First-principles data

Calculations on LiB₂C₅N in Amm2, No. 38 with DFT-r2SCAN yield a bulk modulus B_0 of 132 GPa.